DFT-PBEsol gives rutile TiO2 ((101) film clamped to the lattice of RhO2, space group P21/c, the ideal rutile cell's axes) (remark: the same calculation in r2SCAN+rVV10 missed its lab check; r2SCAN+rVV10 missed a lab check of how strain shifts anatase's soft mode; undoped rutile TiO2 comes out much too soft) a soft-mode frequency (E ∥ a) of 83 1/cm, a soft-mode frequency (E ∥ b) of 133 1/cm, a soft phonon frequency for polarization along c of 83 1/cm, a soft-mode share of the a-axis lattice permittivity of 0.69, a soft-mode fraction of the ionic dielectric tensor component ε_ion,bb of 0.89 and a fractional soft-mode contribution to ε_ion along c of 0.68.

LDA on r2SCAN+rVV10 geometries gives an unsupported (001) nanosheet comprising 6 cationic layers of orthorhombic Pca21-HfO2 (polar axis ∥ c, 1 (O → 2 Cl)/26 Å² on each face, +/− faces defined by as-cut P) (remark: not checked against measurements) an energy of the uncleaved crystal above the bulk monoclinic phase (space group P21/c) of 48.6 meV per cation.

r2SCAN+rVV10 on rescaled rev-vdW-DF2 geometries predicts that Cl in place of one N atom 0.8 Å below the N-terminated ε-TaN(10-11) surface (Cl displaced from the lattice site after relaxation) (remark: the same calculation in rev-vdW-DF2 missed its lab check on pure metals; metastable, as the impurity lies lower away from the site) has a substitution energy (Cl taken from gaseous HCl minus ½ H2, N returned to gaseous NH3 minus 3/2 H2) of -0.14 eV and a segregation energy ΔE_seg referenced to a like site 4.8 Å beneath the surface (negative values favour this site) of -6.02 eV.

ωB97M-V//ωB97X-D3(BJ) gives gaseous BMeF (name: fluoro(methyl)boron) (remark: not checked against measurements) a vertical ionization energy of 8.24 eV, an EA_vert of 0.13 eV, an electron affinity (adiabatic) of 0.41 eV and a VDE (anion) of 0.67 eV.

r2SCAN on r2SCAN+rVV10 geometries predicts that a Cl atom (bonded to Hf; accepting an H bond from N; one of 3 alike) of intact adsorbed HfCl4 on β-Si3N4(0001) (6.0 NH2/nm², 6.0 NH/nm²) (coverage = 0.67/nm2) has a ground-state Bader charge of Cl of -0.64 e, a final-state partial charge on Cl from Bader analysis, including the charge of the core hole of 0.07 e, a ΔN_Bader of the adsorbate (core-hole state minus ground state, overestimates charge transfer) of 0.11 and a range (max − min) of Cl 2p3/2 shifts over like atoms in the initial-state approximation of 0.13 eV.

DFT-r2SCAN predicts that an In atom (neighbours O at 2.11, 2.17, 2.25, 2.25 and 2.38 Å; H at 1.87 Å; nearest metal In at 3.23 Å; 1.8 Å from the defect) at an O vacancy holding one H (charge -1; as H on metal; the missing O was bonded to 4 In; nearest metals In at 1.8 Å, In at 2.0 Å, In at 2.6 Å, In at 2.8 Å and In at 3.4 Å) in amorphous In-Ga-Zn oxide (In:Ga:Zn = 4:1:1) (remark: not checked against measurements; a learned potential made the glass; it may ionize in a larger cell; metals trap two of the electrons, and in HSE06 such forms are almost never as stable as charge +1; without the cell's charged background, about 0.2 eV higher per unit of positive charge; with the core hole its sign may differ) has an initial-state ΔBE(In 1s) vs. the In mean in the defect-free film of 0.41 eV and an initial-state chemical shift of the In 1s XPS binding energy from the same atom's defect-free value of 0.06 eV.

a collision-limit estimate on ωB97M(2)//PBE0-D3(BJ) gives the gas-phase reaction SnCl3 → SnCl2 + Cl (remark: not checked against measurements) an upper bound on log10(k∞/s⁻¹) at 200 °C of -3.2, an upper bound on log10(k∞/s⁻¹) at 300 °C of 0.2 and an upper bound on log10(k∞/s⁻¹) at 400 °C of 2.6.

DD-PBE0 on r2SCAN geometries predicts that a single Ru impurity atom in a borosilicate glass of composition four B to 15 Si (in the 0 charge state, mean over the most stable site of each cell) (remark: not checked against measurements; the glass is a bond-switching model) has an E_sol vs. isolated Ru atom of -0.09 eV.

r2SCAN+rVV10 predicts that a freestanding (010)-oriented monoclinic ZrO2 (P21/c) thin film with a thickness of 6 cation layers (2 H2O(ads) per side per cell, cell area 27 Å²) (remark: not checked against measurements; sensitive to the arrangement of H) has a layer-averaged bond length for cation layer 1 (layer 1 at the face with the higher vacuum level) of 2.145 Å, a layer-averaged bond length for cation layer 2 (layer 1 at the face with the higher vacuum level) of 2.146 Å, a layer-averaged bond length for cation layer 3 (layer 1 at the face with the higher vacuum level) of 2.144 Å, a layer-averaged bond length for cation layer 4 (layer 1 at the face with the higher vacuum level) of 2.144 Å, a layer-averaged bond length for cation layer 5 (layer 1 at the face with the higher vacuum level) of 2.145 Å and a layer-averaged bond length for cation layer 6 (layer 1 at the face with the higher vacuum level) of 2.141 Å.

DFT-r2SCAN predicts that slip by [0001] on (10-10) in zinc oxide in P63mc, hexagonal (glide plane in the 1.87 Å interlayer gap) has a magnitude of the slip vector of 5.212 Å.

ωB97M-V//ωB97X-D3(BJ) gives the HfCl2 + Cl⁺ + 2e⁻ channel in the electron ionization of gas-phase HfCl3 (remark: not checked against measurements) a thermodynamic threshold energy at 0 K of 18.03 eV.

DFT-r2SCAN gives an O atom (bonded to 3 In; 3.73 Å from the defect) at an O vacancy (charge 0; the missing O was bonded to 3 In; nearest metals In at 1.7 Å, In at 2.1 Å, In at 2.3 Å, In at 3.3 Å and In at 4.0 Å) in amorphous form of In2O3 (remark: not checked against measurements; a learned potential made the glass; the structure isn't a minimum in HSE06; it may ionize in a larger cell; with the core hole its sign may differ) an initial-state ΔBE(O 1s) vs. the O mean in the defect-free film of -0.48 eV and an initial-state chemical shift of the O 1s XPS binding energy from the same atom's defect-free value of -0.08 eV.

BEEF-vdW on rescaled rev-vdW-DF2 geometries gives substitutional Hf on one Si site 3.1 Å below the Si-terminated PtSi(011) surface (shortest axis b, longest axis c) (remark: the same calculation in rev-vdW-DF2 missed its lab check on pure metals) a Hf_Si defect formation energy with chemical potentials from solid Hf and solid Si of -0.28 eV and a segregation energy ΔE_seg referenced to a like site 5.1 Å beneath the surface (negative values favour this site) of -0.49 eV.

DFT-r2SCAN predicts that an O atom (neighbours Ga at 1.89 Å (which has 3 O), Ga at 1.93 Å (4 O), Ga at 2.09 Å (5 O), In at 2.35 Å (6 O); 3.69 Å from the defect) at an O vacancy holding one H (charge 0; as H on metal; the missing O was bonded to 2 Ga; nearest metals Ga at 1.6 Å, Ga at 1.9 Å, Ga at 2.6 Å, In at 3.2 Å and Ga at 3.5 Å) in a-InGaO (In:Ga = 1:2) (remark: not checked against measurements; a learned potential made the glass; it may ionize in a larger cell; this form is never the stable one in HSE06) has a ¹⁷O a_iso of -61.5 MHz, a smallest-magnitude ¹⁷O A-tensor principal component of -51.1 MHz, an intermediate-magnitude principal value of the ¹⁷O hyperfine tensor of -51.3 MHz and an oxygen-17 principal hyperfine parameter A of largest magnitude of -82.2 MHz.

rev-vdW-DF2 predicts that an ordered monolayer of the silanetriol C18H40O3Si (O-H* + R-Si(OH)3 → O-Si(OH)2R* + H2O, R = octadecyl) on (0001)-oriented α-Al2O3 with a hydroxylated surface (15.3 bridging OH sites/nm²) (5.11 × 10¹⁴ molecules/cm², 1 per cell) (remark: this kind of calculation missed its lab check; the silanes aren't cross-linked) has a height of the monolayer's topmost atom above that of the uncoated surface, excluding hydrogen atoms of 22.6 Å.

HSE06 (partly with r2SCAN force constants) + T-matrix and Boltzmann transport gives an interstitial Zn atom in alpha-gallium nitride (+2 charge state, 1 × 10²⁰ defects per cm³, excluding phonon scattering by free carriers) (remark: the same calculation in r2SCAN missed its lab check on dopants that give free carriers; the defect's scattering is probably a little low) an average defect scattering rate of 1 THz phonons from the force-constant difference alone of 0.069 ns⁻¹, an average defect scattering rate of 1.5 THz phonons from the force-constant difference alone of 0.41 ns⁻¹, an average defect scattering rate of 2 THz phonons from the force-constant difference alone of 1.6 ns⁻¹, an average defect scattering rate of 3 THz phonons from the force-constant difference alone of 17 ns⁻¹, an average defect scattering rate of 4 THz phonons from the force-constant difference alone of 120 ns⁻¹ and an average defect scattering rate of 6 THz phonons from the force-constant difference alone of 120 ns⁻¹.

r2SCAN+rVV10//rev-vdW-DF2 predicts that Ni(PF3)4* → Ni(PF3)3* + PF3* on Ni/Si-terminated NiSi(111) with 13.0 Si/nm² preadsorbed (periodic surface cell of 1.54 square nanometres) (remark: the same calculation in rev-vdW-DF2 missed its lab check on clean surfaces' barriers; the surface itself rearranges; the search may have missed a lower arrangement of the layer) has an E_TS − E_IS, with the adsorbed reactant as initial state of 0.84 eV, a reverse activation barrier from the separately adsorbed products of 1.30 eV and a TS energy vs. gas-phase reactant of 0.23 eV.

r2SCAN-D4//PBE0-D3(BJ) gives the gas-phase reaction B(OMe)3 → BH(OMe)2 + HCHO (remark: not checked against measurements) a ΔH‡_298K for a single step of 295.4 kJ/mol.

binary-encounter-Bethe (BEB) theory on Hartree-Fock orbitals with an ωB97M-V threshold predicts that gaseous AlH(OEt) (name: ethoxohydridoaluminium) (remark: not checked against measurements) has an electron-impact TICS at 8 eV of 0.0965 Å², an electron-impact TICS at 10 eV of 0.515 Å², an electron-impact TICS at 12 eV of 0.875 Å², an electron-impact TICS at 15 eV of 1.93 Å², an electron-impact TICS at 20 eV of 4.18 Å² and an electron-impact TICS at 30 eV of 7.38 Å².

CCSD(T)//PBE0-D3(BJ) predicts that the gas-phase reaction Mg(NiPr2)2 → Mg(NHiPr)(NiPr2) + propene (remark: not checked against measurements) has a ΔrH(298 K) of 77.3 kJ/mol.

r2SCAN with HSE06 band edges gives a Ge substitutional on Se in zinc-blende ZnSe in F-43m, cubic (remark: may be too deep; such peaks were too low in GaN) an E_em (radiative e⁻ capture, initial charge +1) of 1.09 eV.

harmonic transition-state theory on optB88-vdW//rev-vdW-DF2 predicts that the dissociation of CH2CHCH* into CHCHCH* and H* on Si-terminated hexagonal MoSi2(10-11) (remark: the same calculation in rev-vdW-DF2 missed its lab check on barriers) has a 200 °C forward rate constant, log10(k/s⁻¹) of 7.3, a 300 °C forward rate constant, log10(k/s⁻¹) of 8.2, a 400 °C forward rate constant, log10(k/s⁻¹) of 8.9 and a common logarithm of the rate constant of the back reaction in s⁻¹ per site, at 300 °C and unit coverages of 3.5.

r2SCAN+rVV10 + transition-state theory with a kT/h prefactor gives a Si dangling-bond centre with three Si neighbours near the interface of SiO2 and Si0.75Ge0.25(001) strained to Si (0.8 Å into the Si0.75Ge0.25 from interface 2, total charge 0, reaction: Si• + HCl → Si-Cl + H) (remark: one path at one site in one model; the released atom ends up bonded, not free; not checked against measurements) a decadic logarithm of the forward rate constant in 1/s, corrected for zero-point energy, at 125 °C of 9.9, a decadic logarithm of the forward rate constant in 1/s, corrected for zero-point energy, at 400 °C of 11.4, a base-10 logarithm of the reverse rate constant (s⁻¹) including zero-point energy at 125 °C of -1.0 and a base-10 logarithm of the reverse rate constant (s⁻¹) including zero-point energy at 400 °C of 4.9.

optB88-vdW//rev-vdW-DF2 gives the reaction CH3C(CH)(CH3)NH2* + O* → CH3C(C)(CH3)NH2* + OH* on Mo(110) (remark: the same calculation in rev-vdW-DF2 missed its lab check) a reaction barrier referenced to the separately adsorbed reactants of 1.35 eV.